Simulation summary

Compound	Space group	Case	Method	Result
α-GaN	-	pair made of a Si atom occupying a Ga lattice site and a N self-interstitial (Si_Ga–Nᵢ), charge +1, spin 1/2, about Cs symmetry, nucleus: Ga with 4 N at 1.93 to 1.95 Å, 4.55 Å from the atom with the most spin, mean of 2 alike	HSE06	quadrupole coupling eQVzz/h of ⁶⁹Ga -5.58 MHz; field-gradient asymmetry η 0.49; net spin on the atom (in its Voronoi cell) 0.002 electrons; net p spin on the atom (in its PAW sphere) 0.002 electrons
β-Ga2O3	C2/m	C on O's site next to Mg on Ga's site, charge 0, spin 1/2, on the O site with 3 Ga at a mean 1.91 Å and the Ga site with 6 O at a mean 2.00 Å, about C1 symmetry, nucleus: Ga with 6 O at 1.89 to 2.09 Å, 4.47 Å from the atom with the most spin	r2SCAN on HSE06 geometries	quadrupole coupling eQVzz/h of ⁶⁹Ga -10.6 MHz; net spin on the atom (in its Voronoi cell) 0.002 electrons